Calculated properties

We ran transition-state theory on optB88-vdW//r2SCAN+rVV10 on MoF6 adsorbed on a full inhibitor layer of (dimethylamino)trimethylsilane (bound by SiMe3(NMe2) + H* → SiC3H9* + C2H7N; 2.7 per nm²), less one molecule per cell, on amorphous Al2O3 with 7.2 OH per 100 Å² of surface (1.11 nm² supercell) (remark: not checked against measurements; one patch of a glass that a learned potential made; the slab has a lower form; with estimated vibrations) and found that its Arrhenius Ea for molecular desorption at 400 °C is 0.92 eV, its decadic logarithm of the molecular desorption rate constant in s⁻¹ at 250 °C is 8.9, its decadic logarithm of the molecular desorption rate constant in s⁻¹ at 400 °C is 10.9 and its decadic logarithm of the molecular desorption rate constant in s⁻¹ at 550 °C is 12.2. We ran RPBE//r2SCAN+rVV10 on the reaction OH(surface) + HCl(g) → Cl(surface) + H2O(g) on hydroxylated α-quartz SiO2(0001) (9.7 geminal silanols per nm²) with 3.5 OH per nm² exchanged for Cl (1.44 nm² surface cell) (remark: not checked against measurements) and found that its mean reaction energy between zero coverage and this coverage is 0.48 eV and its mean reaction energy between 0.7 nm⁻² and this coverage is 0.48 eV. We ran CCSD(T)//ωB97X-D3(BJ) on the gas-phase dissociative electron attachment e⁻ + GaF2Br → GaFBr + F⁻ (remark: not checked against measurements) and found that its thermochemical threshold at 0 K is 1.90 eV. We ran RPBE on rescaled PBEsol geometries on the step edge parallel to [1-11] between (110) terraces of WSi2 (C11b structure, unreconstructed, one layer high, from the vicinal (2 1 -1) surface with terraces 5.9 Å wide, lowest-energy edge termination in PBEsol at midway chemical potentials, whose least coordinated atom is Si with 5 neighbours, stoichiometric) (remark: the same calculation in r2SCAN+rVV10 missed its lab check) and found that its ledge formation energy per edge repeat unit is 278 meV and its step energy per unit length is 60.9 meV/Å.